* CdMg₂SeTe₂ (Cmc2₁): HSE (remark: doubtful: it includes the strain energy of another functional's geometry) Mg₂CdTe₃–Mg₂CdSe₃ mixing energy (Cmc21 endmembers as reference) 16.77 meV atom⁻¹